DFT results

1. monoclinic HfTiSnS6 (space group #8): DFT (LDA) volume 20 Å³/atom
2. monoclinic MgZn3Si4N8 (space group #5): PET-OMat-S+D3(BJ) (machine-learned potential) volume 10 Å³/atom
3. orthorhombic TiNb3Ga2 (space group #65): PET-OMAD-S (machine-learned potential) volume 16 Å³/atom
4. Sn6Te3SeS4 (space group P1): PET-OMat-S (machine-learned potential) volume 30 Å³/atom
5. TaNbNi6 (space group Cmmm): MACE-MPA-0 (machine-learned potential) volume 13 Å³/atom
6. monoclinic CdHgZn2S3Se (space group #8): Stillinger-Weber (force field) volume 23 Å³/atom
7. triclinic Cs2Rb2K4PdPt3Te8 (space group #1): MACE-MPA-0 (machine-learned potential) volume 36 Å³/atom
8. Li2AcBS4 (space group I-42m): PET-MAD-S 1.6 (machine-learned potential) volume 19 Å³/atom
9. tetragonal TiNiGe2 (space group #129): DFT-r2SCAN volume 14 Å³/atom
10. orthorhombic MgAuAg3 (space group #63): DFT-r2SCAN volume 17 Å³/atom
11. TiPdZn2 (space group F-43m): r2SCAN+SOC volume 14 Å³/atom
12. TaV5Ni2 (space group P-4m2): DFT-r2SCAN volume 13 Å³/atom
13. monoclinic ordered Hf0.75Zr0.25Se3 (space group #8): HSE06+D3 volume 24 Å³/atom
14. monoclinic ordered In0.8Ga0.2As (space group #8): DFT-r2SCAN volume 27 Å³/atom
15. TaMoWAl (space group I4/mmm): MACE-MPA-0 (machine-learned potential) volume 16 Å³/atom
16. tetragonal La2PdGa (space group #123): DFT-r2SCAN volume 26 Å³/atom